| Formula | Space group | Case | expt. | Theory | Remark | Result |
|---|---|---|---|---|---|---|
| calcite calcium carbonate | R-3c | - | formation enthalpy = -1207 kJ/mol (marble (calcite), 298 K) | PBEsol | - | ΔE_f -2.36 eV per atom |
| MgZnTe2 | P-4m2 | - | - | PET-OMat-S (machine-learned potential) | - | formation energy referenced to the F-43m phases of MgTe and ZnTe 14.36 meV atom⁻¹ |
| Sb2S3 (antimony trisulfide) | C2/m | sheet, 3 layers | - | RPBE+D3 | doubtful | ionisation energy 5.50 eV |
| TiW intermetallic | Pm-3m | - | - | MACE-MPA-0 (machine-learned potential) | - | mean atomic volume 15.9 Å³ per atom |
| AlTaCSi | R3m | - | - | PBE | - | a-axis length 3.052 Å; c lattice constant 19.81 Å |
| WMoS3Se | Pm | - | - | GLLB-SC | doubtful | m_e* 0.57 m_0 |
| Fe2BaPAs (100) | I4mm | 3.8 Å film | - | PBEsol | doubtful | ionisation energy 4.36 eV |
| HfSn3Te4S4 | - | sheet | - | PBEsol | doubtful | mixing energy relative to isostructural HfSn3S8 and HfSn3Te8 sheets 5.130 meV atom⁻¹ |